DFT results

Task: estimate the r2SCAN result for the point defect In_Nb in monoclinic AlNbO₄ in C2/m (1/6 substitution).
Answer: net spin moment of the cell 2 μB and largest spin moment on one atom 0.901 μB

Q: What does PBEsol give for the (11-20) surface of Al5As3Sb2 in R3m (4.1 Å film)?
A: The ionization energy is 5.45 eV.

Q: What does rMS-RPBEl give for Au₅Ag intermetallic in P6̄m2 (remark: doubtful)?
A: The density of states within about 0.4 eV of the Fermi level is 0.331 states/eV per atom.

Q: What does MACE-MPA-0 (machine-learned potential) give for the point defect Pb_Te⁰ (site 3 of 3) in Pb₃S₂Te₃Zn₂ in Cm (30-atom cell, chemical potentials of the pure elements)?
A: The defect formation energy is 1.40 eV.

Task: estimate the r2SCAN result for the (101̄0) surface of Ta₂IrAl₃ intermetallic in P6₃/mmc (film 8.9 angstroms in thickness).
Answer: density of states within about 0.2 eV of the Fermi level 0.417 states/eV per atom

Task: estimate the r²SCAN+D3(BJ)-ATM result for CdSnAsSb in Cc.
Answer: energy of formation -0.11 eV/atom

Q: What does SG4 give for the (001) surface of Ta₂Pt₄Ni₃ intermetallic in C2/m (film 15.1 angstroms in thickness)?
A: The density of states within about 0.2 eV of the Fermi level is 0.880 states/eV per atom.

Q: What does MVS give for a free-standing 2D crystal of CrAlSe₃ (chromium aluminum selenide) in Cmc2₁ (2 ML)?
A: The ionization energy is 6.38 eV.

Q: What does PBEsol give for Mg₃Ga intermetallic in Pm3̄m?
A: The density of states within about 0.2 eV of the Fermi level is 0.389 states/eV per atom and the mean Fermi velocity is 10.34 10⁵ m/s.

Q: What does r2SCAN give for Pb2SSe in Pmn21?
A: The volume is 28.2 Å³/atom.

Task: estimate the PBEsol result for the point defect V_Cs⁰ in Cl₂Cs₂F₄Rh in I4/mmm (supercell size: 36 atoms).
Answer: theoretical widest gap near the Fermi level 1.687 eV and theoretical gap between filled and empty levels 0.000 eV

Q: What does HSE06 give for AgIn₈ intermetallic in I4/mmm?
A: The density of states within about 0.2 eV of the Fermi level is 0.396 states/eV per atom.

Task: estimate the r2SCAN result for a (112̄0)-oriented CN₃Ti₂Zr₂ surface in R3m (film 7.8 angstroms in thickness).
Answer: work function 2.80 eV

Task: estimate the PET-MAD-S 1.6 (machine-learned potential) result for HfZrPt2AlBi in I-4.
Answer: volume 21.3 Å³/atom

Task: estimate the LDA result for the point defect V_P⁰ (site 3 of 4) in AlAsIn₂P₂ in Cm (36-atom cell, chemical potentials of the pure elements) (remark: doubtful: it includes the strain energy of another functional's geometry).
Answer: defect formation energy 2.72 eV

Q: What does PBEsol give for a (100)-oriented slab of Ti₂Pd₂Ag intermetallic (approximately 15 Å thick, indexed in the ordered unit cell, with Ni on the outermost Pd sites)?
A: The density of states within about 0.2 eV of the Fermi level is 1.098 states/eV per atom, the spin polarisation near the Fermi level is 4.85 % and the largest spin moment on one atom is 0.455 μB.

Q: What does HISS give for the point defect V_Li⁰ in a sheet of LiZnCl₃ (lithium zinc chloride) (supercell size: 40 atoms)?
A: The theoretical widest gap near the Fermi level is 6.250 eV, the net spin moment of the cell is 1 μB and the largest spin moment on one atom is 0.335 μB.

Task: estimate the HSE06+D3(BJ) result for a free-standing 2D crystal of Hf₃S₄Se₄V in Pm (1-layer) (remark: doubtful).
Answer: electron affinity 6.02 eV

Q: What does PBEsol give for a (112̄0)-oriented ordered In₀.₂Ga₀.₈P surface in R3m (film 3.9 angstroms in thickness)?
A: The surface energy is 0.64 J/m2.

Q: What does r²SCAN+D3(BJ) give for the (10-10) surface of V2W in P-3m1 (14.7 Å film)?
A: The work function is 3.89 eV.

Q: What does r²SCAN+D3(BJ)-ATM give for the point defect V_Cu⁰ (site 3 of 3) in Cu₃Zn intermetallic in C2/m (Zn-rich case, periodic cell with 32 atoms)?
A: The defect formation energy is 0.93 eV.

Task: estimate the PBEsol+DMFT result for MnAgAl₂ intermetallic in P4/mmm.
Answer: largest lasting moment of a d shell in the paramagnet 2.480 μB and largest instantaneous moment of a d shell 2.908 μB

Q: What does r2SCAN give for the point defect Na_Nb (site 1 of 2) in monoclinic C₅Nb₆ (1/18 substitution)?
A: The density of states within about 0.4 eV of the Fermi level is 0.290 states/eV per atom.

Q: What does BEEF-vdW give for a (112̄0)-oriented ordered Ga₀.₇₅Al₀.₂₅P₀.₅Sb₀.₅ surface in R3m (film 10.2 angstroms in thickness)?
A: The electron affinity is 4.38 eV.

Task: estimate the r2SCAN result for the (10-10) surface of DyAgPb in P63mc (4.1 Å film).
Answer: net moment 1.62 μB/atom

Task: estimate the r2SCAN result for the point defect As_O (next to 1 Sn) in K2NiF4-type Ba₂O₄Sn (1/20 substitution).
Answer: substitution energy 6.20 eV

Q: What does PET-OMAD-S (machine-learned potential) give for the (110) surface of WAl intermetallic in Fd3̄m (film 8.8 angstroms in thickness)?
A: The surface energy is 2.25 J/m2.

Q: What does r2SCAN give for the point defect Al_Ni in Ni₃C (nickel carbide) in R3̄c (dopant: Al, 4.17%)?
A: The lattice constant a is 4.573 Å, the lattice constant c is 12.85 Å, the mean distance from the doped site to its 2 nearest neighbours is 2.063 Å and the change in volume per atom is 1.134 %.

Task: estimate the LDA result for the (110) surface of Sr2Sn3O8 in C2/m (16.7 Å film).
Answer: electron affinity 3.54 eV

Task: estimate the MS-B86bl result for Fe₆Al₂B (iron aluminum boride) in P6̄2m.
Answer: density of states within about 0.4 eV of the Fermi level 0.577 states/eV per atom, spin polarisation near the Fermi level -39.23 % and largest spin moment on one atom 2.386 μB

Q: What does HSE06 give for Nb₈Pt intermetallic in I4/mmm?
A: The theoretical band gap is 0.00 eV.

Task: estimate the PBEsol result for FePd2Pt2 in Cm.
Answer: volume 14.3 Å³/atom